DFT results

With r2SCAN, we obtain for AgB$_{4}$O$_{6}$F [C2] a calculated V(dE_g/dV) of 0.00 eV and a calculated volume deformation potential of the minimum direct band gap of 0.00 eV.
With r2SCAN, we obtain for ZnGa6Sn [P-1] a real part of the dielectric function at 633 nm of -26 and an imaginary permittivity ε″ at 633 nm of 34.
Calculations on AgPt$_{4}$ [Immm] with r2SCAN yield a nearest-neighbour Pt–Pt distance of 2.76 Å and a nearest-neighbour Ag–Ag distance of 2.78 Å.
With r2SCAN, we obtain for SnCu$_{4}$Sr$_{2}$Ge$_{3}$ [P$\bar{4}$m2] a Cu–Ge nearest-neighbor distance of 2.46 Å, a Cu–Sn nearest-neighbor distance of 2.62 Å and a Sr–Cu nearest-neighbor distance of 3.27 Å.
With r2SCAN+U, we obtain for CuK$_{2}$Cs$_{4}$Si$_{2}$O$_{8}$ [P4$_{2}$/mnm] a ΔE$_{f}$ of -2.23 eV atom⁻¹.
Calculations on InPt$_{5}$Si [P4/mmm] with r2SCAN yield a ratio of absorption cross-section to particle volume for a small sphere suspended in water at wavelengths of 400 to 700 nm of 13 μm²/μm³ and a ratio of absorption cross-section to particle volume for a small sphere suspended in water at wavelengths of 700 to 1350 nm of 3.8 μm²/μm³.
With r2SCAN, we obtain for RhYBa$_{3}$O$_{6}$ [R$\bar{3}$c] an EFG V$_{zz}$ (Ba) of 11.8 ×10²¹ V/m², a quadrupole asymmetry parameter for barium of 0.45, a magnitude of the Ba quadrupole coupling constant of 67.2 MHz, a highest-frequency Ba NQR line of 34.7 MHz, an EFG V$_{zz}$ (Y) of -16.4 ×10²¹ V/m² and a quadrupole asymmetry parameter for yttrium of 0.00.
Calculations on Zr$_{4}$GeSb$_{7}$ [Pm] with r2SCAN yield an elastic stiffness C11 of 165 GPa, an elastic stiffness C12 of 64.0 GPa, an elastic stiffness C13 of 52.2 GPa, an elastic stiffness C22 of 160 GPa, an elastic stiffness C23 of 50.6 GPa and an elastic stiffness C33 of 179 GPa.